Simulation summary

We ran r2SCANh on monoclinic La24V7BO48 (No. 6) and found that its band gap by r2SCANh is 2.07 eV.